α-cristobalite SiO2(101) surface with 4.9 single silanol groups per nm², band of the antisymmetric Si-O stretch of O bonded to two Si (2 modes per cell) at the reacting site after the step O-H* + SiPh(OMe)3 → O-SiPh(OMe)2* + MeOH, 1.6 nm² cell | rev-vdW-DF2 (remark: the product may have lower forms) | mean internuclear distance r of the bonds taking part in the stretch: 1.626 Å